First-principles data

C₁₆H₁₀F₄I₂N₆O₂ (P-1)
functional: r²SCAN+rVV10
abs(CQ) for I: 2144 MHz
I NQR frequency ν_NQR (highest line): 642 MHz

GeAs4S8 (F-43m)
functional: DFT (r2SCAN)
calculated volume deformation potential of the band gap aV: -0.34 eV
calculated hydrostatic deformation potential of the lowest direct gap (dE/d ln V): -0.69 eV

SmTiO₃Cl (C2/m)
functional: DFT (r2SCAN)
conduction-band density-of-states effective mass: 8.9 m_e
Nc at 300 K: 6.7e+20 cm⁻³
spacing of the two lowest CBs: 0.20 eV
hole effective mass mp*: 4.1 m_e
hole DOS effective mass: 13 m_e
Nv at 300 K: 1.2e+21 cm⁻³

SrCaTc2O8 (I-4)
functional: DFT (r2SCAN)
Nv at 300 K: 7.7e+20 cm⁻³
valence-band separation Ev1 − Ev2 within the VBM spin channel: 2.76 eV
separation of the valence-band edges of the two spin channels: 0.15 eV